Simulation summary

Calculations on BaCaO2 in Pnma with r2SCAN+rVV10 yield an elongation of the equilibrium crystal shape of 1.04, a flatness of the Wulff polyhedron of 1.04, a Wulff area fraction of the main facet family of 33 %, a weighted surface energy γ̄ (Wulff shape) of 1.00 J/m^2, an E<sub>f</sub> of a 5 nm nanoparticle of -2.858 eV/atom and an equilibrium crystal shape (ECS) sphericity Ψ of 0.94. Calculations on MoO<sub>6</sub>W in P-1 with HSE06 yield a calculated smallest direct gap of 3.03 eV. Calculations on indium monoselenide in C2/c (non-spin-polarized) with r2SCAN+rVV10 yield an E<sub>f</sub> of -0.5 eV/atom. As measured, InSe (phase not stated) has a formation enthalpy of -28.2 kcal/mol (298 K, combustion calorimetry). With r²SCAN, we obtain for CaO<sub>3</sub>Po in Pna2<sub>1</sub> a magnetic moment of 0.0 μB/atom. With r²SCAN, we obtain for Cs2PdSi5S12 in I4/mcm a shear modulus G of 4 GPa and a modulus of elasticity of 11 GPa. Calculations on FHInN in P2<sub>1</sub> with HSE06+D3 yield an E<sub>f</sub> of -1.0 eV/atom. Calculations on Al<sub>4</sub>P<sub>2</sub>Se<sub>4</sub>Zn in C222 with r²SCAN yield a bulk elastic modulus of 57 GPa. Calculations on LiN<sub>3</sub>Zr<sub>2</sub> in C2/m with r²SCAN yield an E<sub>f</sub> of -1.7 eV/atom.